Calculated properties

decomposition of *(CH3)2NNH2 to *N(CH3)2 and *NH2 on PF3-modified Rh(111) (PF3 coverage 3.0 nm⁻²), surface cell area 1.01 nm² by harmonic transition-state theory on RPBE//rev-vdW-DF2 (remark: the layer rearranges into a higher form than its reference, and a lower one may exist; may be too fast, as any rise to the separated fragments isn't counted) -> log10 k_fwd (s⁻¹) at 200 °C 6.6, log10 k_fwd (s⁻¹) at 300 °C 7.9, log10 k_fwd (s⁻¹) at 400 °C 8.9
bond cleavage in N2O* yielding NO* and N* on the (110) facet of Mo after preadsorption of 2.3 C5H4Et per nm², surface cell area 1.75 nm² by harmonic transition-state theory on optB88-vdW//rev-vdW-DF2 (remark: the same calculation in rev-vdW-DF2 missed its lab check on clean surfaces' barriers; an adsorbed state may be short-lived; it may split as it lands) -> log10 k_fwd (s⁻¹) at 200 °C 7.6, log10 k_fwd (s⁻¹) at 300 °C 8.6, log10 k_fwd (s⁻¹) at 400 °C 9.3
CH2OH* → CH2* + OH* on the Mo/Si-terminated tetragonal MoSi2(110) surface by harmonic transition-state theory on r2SCAN+rVV10//rev-vdW-DF2 (remark: the same calculation in rev-vdW-DF2 missed its lab check on barriers) -> log10 k_fwd (s⁻¹) at 200 °C 8.8, log10 k_fwd (s⁻¹) at 300 °C 9.6, log10 k_fwd (s⁻¹) at 400 °C 10.2, log10 of the reverse rate constant in s⁻¹ at 300 °C, per site at unit coverages -3.8
the reaction HCOOH* → HCOO* + H* on Ir(111) precovered with 1.9 (EtCp) per nm², 1.61 nm² cell by harmonic transition-state theory on r2SCAN+rVV10//rev-vdW-DF2 (remark: the same calculation in rev-vdW-DF2 missed its lab check on clean surfaces' barriers) -> log10 k_fwd (s⁻¹) at 200 °C 12.2, log10 k_fwd (s⁻¹) at 300 °C 12.0, log10 k_fwd (s⁻¹) at 400 °C 11.9, log10 of the reverse rate constant in s⁻¹ at 300 °C, per site at unit coverages 6.8